single Se atom on free-standing monolayer h-BN with a four-atom hole (one N and its three neighbours) whose 6 edge atoms are each terminated by one H, where it lands / r2SCAN+rVV10 / harmonic frequency of the adsorbate's highest mode (frozen substrate): 208 cm^-1 / harmonic frequency of the adsorbate's 2nd highest mode (frozen substrate): 112 cm^-1
one Br atom on free-standing graphene with a four-atom hole (one C and its three neighbours) whose 6 rim atoms each carry one H, at the transition state for passing through / r2SCAN+rVV10 / harmonic frequency of the adsorbate's highest mode (frozen substrate): 236 cm^-1 / harmonic frequency of the adsorbate's 2nd highest mode (frozen substrate): 193 cm^-1